Relaxed structures from a DFT study of an O vacancy holding one H in amorphous In-Mg-Zn oxide (In:Mg:Zn = 3:1:2)

They can include metastable forms and reference structures, such as a clean host or a free molecule. Learned potentials proposed many of the starting structures, and made any amorphous part.

A periodic cell (HIn36Mg12O89Zn24, charge +1), relaxed in HSE06:
162
Lattice="12.7688 0 0 0 12.7688 0 0 0 12.7688" pbc="T T T"
Zn 2.429 2.653 0.02
In 12.494 10.339 0.215
O 2.176 4.5 0.261
In 3.894 5.609 0.281
Mg 3.409 11.387 0.313
O 4.312 2.102 0.403
In 1.9 7.984 0.528
O 7.901 2.444 0.773
O 6.894 9.589 0.832
In 6.517 3.906 0.896
O 0.93 1.802 1.033
O 3.342 9.554 1.005
O 5.368 12 1.007
O 8.181 12.238 1.045
O 10.367 5.331 1.245
O 11.129 11.471 1.269
In 11.33 7.281 1.438
In 5.167 8.405 1.633
Zn 8.569 6.001 1.682
O 0.388 8.932 1.65
Zn 1.158 12.739 1.683
Zn 11.046 3.569 1.792
O 3.238 7.017 1.829
O 9.163 7.812 1.762
O 4.986 4.736 1.889
In 4.496 0.883 2.052
In 8.44 1.123 2.232
O 2.986 12.248 2.177
In 6.803 11.023 2.35
O 12.693 4.087 2.577
O 7.668 4.727 2.808
Mg 3.278 10.419 2.884
O 10.026 2.314 3.037
In 1.188 2.58 3.048
H 2.426 4.626 3.041
Zn 10.363 10.952 2.963
O 5.719 2.062 3.224
Zn 4.367 3.649 3.348
O 5.151 9.999 3.259
O 8.55 10.252 3.333
O 11.702 6.921 3.416
O 6.396 7.6 3.389
O 0.381 0.613 3.451
Zn 8.29 8.333 3.485
Zn 0.434 9.225 3.547
O 7.371 12.656 3.575
O 3.083 2.189 3.727
In 2.886 6.224 3.762
Zn 6.395 5.742 3.981
In 8.885 3.819 4.192
O 11.481 9.877 4.204
O 1.837 10.538 4.212
In 12.369 5.164 4.263
O 3.437 8.058 4.562
O 10.159 12.253 4.584
In 11.495 1.155 4.705
O 4.634 5.185 4.675
Zn 1.469 12.358 4.757
In 6.472 1.055 4.933
Zn 11.095 8.058 4.886
Zn 8.241 11.34 4.947
In 5.408 8.694 5.028
O 12.72 2.927 5.204
O 10.493 4.709 5.205
O 9.128 7.907 5.176
O 0.638 8.119 5.182
O 1.375 5.509 5.312
O 7.967 2.402 5.351
O 7.672 5.142 5.557
Mg 3.502 1.968 5.668
O 6.922 9.92 5.831
In 2.189 9.234 5.852
In 11.337 11.039 5.919
O 12.682 12.535 6.11
O 2.67 0.264 6.185
O 5.331 1.889 6.408
In 9.363 6.198 6.39
O 7.453 12.509 6.439
O 10.472 1.697 6.453
Mg 1.266 3.749 6.486
In 6.727 3.579 6.602
O 3.179 3.654 6.616
In 3.95 5.617 6.686
O 5.22 7.394 6.732
O 11.26 7.242 6.76
Zn 8.43 9.072 6.842
O 3.813 9.964 6.839
In 11.186 3.507 6.934
In 0.574 6.852 6.915
O 10.102 10.191 7.273
In 8.86 0.905 7.361
Mg 6.509 11.04 7.412
Zn 3.471 11.79 7.428
Mg 1.133 0.403 7.509
O 12.74 4.831 7.494
O 0.488 9.411 7.59
O 2.55 6.911 7.749
O 5.635 4.853 7.759
O 8.254 7.326 7.807
O 1.433 2.249 8.035
Zn 11.372 8.794 7.972
O 9.83 4.839 8.057
Mg 6.447 6.649 8.12
O 7.571 2.385 8.186
Zn 4.11 8.361 8.154
Zn 5.845 1.171 8.292
O 5.147 12.11 8.386
Zn 3.213 2.978 8.489
O 7.646 10.059 8.623
O 1.806 11.989 8.958
O 9.651 12.699 9.022
O 11.511 2.918 9.069
Zn 8.458 3.903 9.197
In 11.714 5.113 9.316
O 0.112 6.996 9.342
O 3.353 4.723 9.392
In 1.363 9.977 9.353
Mg 9.318 10.672 9.422
O 4.854 2.358 9.46
O 5.451 7.587 9.556
In 9.032 7.055 9.682
O 10.412 8.714 9.668
O 3.313 9.416 9.669
In 5.351 4.41 9.82
O 7.341 5.433 9.765
In 0.744 2.631 9.948
In 1.999 6.149 9.888
Zn 6.77 9.058 9.98
Zn 4.376 11.095 9.957
In 10.592 1.37 10.155
O 0.594 4.604 10.548
O 9.114 2.972 10.749
O 12.602 0.949 10.822
O 10.466 5.978 10.777
O 2.43 1.882 10.971
In 11.862 7.853 11.033
Mg 1.683 12.754 10.961
Zn 4.394 8.306 11.139
O 0.405 9.509 11.141
O 5.591 10.107 11.101
O 6.61 0.592 11.221
O 7.892 7.866 11.189
In 4.592 1.288 11.278
O 3.609 12.223 11.326
O 8.763 10.741 11.512
Mg 6.704 6.309 11.603
O 2.789 7.12 11.566
Zn 8.163 1.569 11.82
O 5.42 4.622 11.846
In 9.76 4.447 12.131
O 10.153 0.893 12.151
In 6.747 11.476 12.175
Mg 12.062 1.516 12.65
O 11.586 3.43 12.622
Zn 0.342 4.806 12.591
O 7.919 5.267 12.748
O 0.053 6.779 12.72
O 5.302 7.26 12.673
O 10.866 8.789 12.683
In 8.721 8.949 12.756
O 1.227 11.767 12.758
Mg 9.743 11.911 12.756
